| Crystal | Space group | System | lab value | Method | Remark | Result |
|---|---|---|---|---|---|---|
| KMgSb | P4/nmm | - | - | PBEsol | - | mean electron mass 0.28 electron masses |
| CsPbBr3 | I4/mcm | - | CsPbBr3 (orthorhombic, Pnma): density = 4.86 g/cm³ | PBE | - | lattice constant a 8.325 Å; lattice constant c 12.15 Å; density 4.574 g/cm³; mean distance to the nearest neighbour 3.178 Å |
| NbSSe | P-3m1 | P-3m1 site ordering, fraction of unlike pairs = 15% | - | LDA | doubtful: it includes the strain energy of another functional's geometry | energy relative to the P-6m2 order with 30% unlike pairs 1.180 meV/atom |
| Mg4CdS5 | R3m | - | - | MACE-MPA-0 (machine-learned potential) | - | energy of formation -1.26 eV per atom |
| Ag3Cu5O4 | C2 | - | - | HSE06 | - | computed band gap 1.65 eV |
| TiTaHfAl9 | Fmm2 | - | - | PBE | - | volume 16.4 Å³ per atom |
| WSe2 | - | sheet, +1% biaxial strain in its plane | - | rSCAN | - | energy relative to the unstrained cell 2.780 meV/atom; mean in-plane stress, positive in tension 1.506 N/m |
| Ru4HfNbSi4 | P4/mmm | - | - | PET-OMat-S (machine-learned potential) | - | lowest optical phonon at the zone centre (negative if imaginary) -28.61 cm⁻¹ |